Computed values

r2SCAN+rVV10 predicts that monoclinic Ba2Bi2O2Se3 (space group C2/m) (T/K = 300) has a median speed (heat carriers along the worst direction) of 1.0 km/s and a median lifetime (heat carriers along the worst direction) of 12 ps. r2SCAN meta-GGA predicts that triclinic Bi7Ta3O18 (space group P1) has a refractive indices for light polarised (at θ = 26° from z and φ = −175° from x) of 2.312, a refractive indices for light polarised (at θ = 86° from z and φ = −78° from x) of 2.410 and a refractive indices for light polarised (at θ = 64° from z and φ = 14° from x) of 2.421.